DFT results

At the r2SCAN meta-GGA level, BiNi$_{4}$Sc (space group F$\bar{4}$3m) shows an ε$_{2}$^inter(3 eV) of 16 and an ε$_{2}$^inter(5 eV) of 9.7.